Simulation summary

Task: estimate the TPSS result for a neutral Ge interstitial in GeSiCSn in R3m (28-atom cell).
Answer: density of states within about 0.4 eV of the Fermi level 0.120 states/eV per atom

Task: estimate the DFT-LDA result for Mg₃Zn₂Cd₃S₈ in Pm.
Answer: formation energy -1.0 eV per atom

Q: What does DFT (PBE) give for a neutral Se interstitial in Ti5Se4 in I4/m (27-atom cell, Ti-rich)?
A: The formation energy is 5.3 eV.

In experiments on BaCl2 (Pnma), the formation enthalpy is -2.971 eV/atom (298.15 K).
Q: What does DFT (PBEsol) give for orthorhombic BaCl2 in Pnma?
A: The formation energy is -2.6 eV per atom.